{"compound": "indium yttrium telluride (InYTe2)", "space_group": "R3m", "method": "r²SCAN", "remark": "doubtful: the gap is so narrow that the bands may be inverted", "hole mass (harmonic mean over directions) [m_e]": 0.192}
{"compound": "sodium yttrium bismuth oxide (Na2YBiO4)", "space_group": "P2/m", "method": "OFR2", "hole mass (harmonic mean over directions) [m_e]": 1.022}
{"compound": "magnesium zinc oxide (MgZnO2)", "space_group": "R3m", "system": "biaxially strained by -2% in the (0001) plane", "method": "GLLB-SC", "remark": "doubtful", "hole mass (harmonic mean over directions) [m_e]": 1.016}
{"compound": "calcium copper bismuth telluride (CaCuBiTe3)", "space_group": "P21/m", "method": "PBEsol", "remark": "doubtful", "hole mass (harmonic mean over directions) [m_e]": 0.632}
{"compound": "Ag4STe3Zr", "space_group": "Cm", "method": "PBEsol", "hole mass (harmonic mean over directions) [m_e]": 0.761, "shear modulus (Hill average) [GPa]": 17.63, "Young's modulus (Hill average) [GPa]": 47.12, "Poisson's ratio (Hill average)": 0.337, "longitudinal speed of sound in a polycrystal [km/s]": 3.348}
{"compound": "AlAsO4", "space_group": "Cmmm", "method": "OFR2", "hole mass (harmonic mean over directions) [m_e]": 1.266}
{"compound": "cubic perovskite Cl3CsMg", "method": "LDA (VWN)", "remark": "doubtful", "hole mass (harmonic mean over directions) [m_e]": 1.256}
{"compound": "GeHgLi2S2Se2", "space_group": "C2", "method": "r²SCAN", "remark": "doubtful", "hole mass (harmonic mean over directions) [m_e]": 0.501}
{"compound": "beryllium cadmium mercury telluride (BeCd3HgTe5)", "space_group": "P1", "method": "HSE06", "hole mass (harmonic mean over directions) [m_e]": 0.225, "energy of mixing from BeCd4Te5 and BeHg4Te5 in the I-4 structure [meV/atom]": 1.140}
{"compound": "Al4Sn2TeS", "space_group": "I-4", "method": "HSE06", "remark": "doubtful", "hole mass (harmonic mean over directions) [m_e]": 0.506}
{"compound": "Au3Bi2CsKNa", "space_group": "R3m", "method": "LDA (VWN)", "hole mass (harmonic mean over directions) [m_e]": 0.248}
{"compound": "Al5AsGaN5", "space_group": "R3", "method": "SG4", "hole mass (harmonic mean over directions) [m_e]": 0.690}
{"compound": "Br3ClIn4", "space_group": "Cm", "method": "r²SCAN", "hole mass (harmonic mean over directions) [m_e]": 0.352, "shear modulus (Hill average) [GPa]": 7.28, "Young's modulus (Hill average) [GPa]": 18.70, "highest zone-centre vibration of the computed cell [cm⁻¹]": 129.5, "energy of mixing from InCl and InBr in the Cmcm structure [meV/atom]": 3.363, "Poisson's ratio (Hill average)": 0.285}
{"compound": "potassium bismuth zirconium oxide (KBiZr2O6)", "space_group": "P4mm", "method": "PBEsol", "remark": "doubtful", "hole mass (harmonic mean over directions) [m_e]": 1.899}
{"compound": "S2Sc6Se2Te5", "space_group": "C2/m", "method": "r²SCAN", "hole mass (harmonic mean over directions) [m_e]": 0.323}
{"compound": "potassium bismuth tin oxide (KBiSn2O6)", "space_group": "P4mm", "method": "HSE06", "remark": "doubtful", "hole mass (harmonic mean over directions) [m_e]": 1.365}
{"compound": "indium tin oxide (In4SnO8)", "space_group": "C2/m", "method": "PBEsol", "remark": "doubtful", "hole mass (harmonic mean over directions) [m_e]": 2.925}
{"compound": "Mg2NaAlTe4", "space_group": "I-42m", "method": "TASK", "remark": "doubtful", "hole mass (harmonic mean over directions) [m_e]": 0.623}
{"compound": "Br2Cl2CsGeRb", "space_group": "I4mm", "method": "PBEsol", "hole mass (harmonic mean over directions) [m_e]": 0.135, "highest zone-centre vibration of the computed cell [cm⁻¹]": 202.1, "shear modulus (Hill average) [GPa]": 7.55, "Young's modulus (Hill average) [GPa]": 20.05, "elastic constant C11 [GPa]": 43.50, "elastic constant C12 [GPa]": 3.74}
{"compound": "beryllium zinc cadmium sulfide (BeZn2CdS4)", "space_group": "P-42m", "method": "PBEsol", "hole mass (harmonic mean over directions) [m_e]": 0.408, "shear modulus (Hill average) [GPa]": 32.87, "Young's modulus (Hill average) [GPa]": 86.40, "elastic constant C11 [GPa]": 107.9, "elastic constant C12 [GPa]": 64.54}
{"compound": "zirconium tin sulfide (Zr2SnS6)", "space_group": "C2/m", "method": "mBEEF", "hole mass (harmonic mean over directions) [m_e]": 0.848}
{"compound": "cesium rubidium lead iodide (CsRbPb2I6)", "space_group": "Pmn21", "method": "r²SCAN", "hole mass (harmonic mean over directions) [m_e]": 0.922, "shear modulus (Hill average) [GPa]": 6.28, "Young's modulus (Hill average) [GPa]": 16.22, "Poisson's ratio (Hill average)": 0.293, "longitudinal speed of sound in a polycrystal [km/s]": 2.049}
{"compound": "rubidium zinc selenide (Rb2ZnSe2)", "space_group": "Ibam", "method": "LDA", "remark": "doubtful", "hole mass (harmonic mean over directions) [m_e]": 1.343}
{"compound": "Al4Bi3Sb", "space_group": "P-43m", "method": "rSCAN", "hole mass (harmonic mean over directions) [m_e]": 0.069}